Simulation summary

4H-SiC (P63mc), vacancy of C next to a vacancy of C, 4H polytype, charge +1, spin 1/2, on the hexagonal site of C and the quasi-cubic site of C, about Cs symmetry, nucleus: C with 4 Si at 1.86 to 1.90 Å, 1.86 Å from the atom with the most spin, mean of 2 alike | r²SCAN on HSE06 geometries (remark: in a test radical the isotropic part was over 25% off the all-electron value) | isotropic ¹³C hyperfine coupling constant: 31.0 MHz | ¹³C anisotropic hyperfine parameter b (A∥ = a + 2b): 5.69 MHz